Simulation summary

We ran PBEsol on the (11-20) face of Ba2RhNi2 (space group R-3m) (film thickness 6.3 Å) and found that its electronic DOS in a window of about ±0.2 eV centered on the Fermi energy is 1.238 states/eV per atom.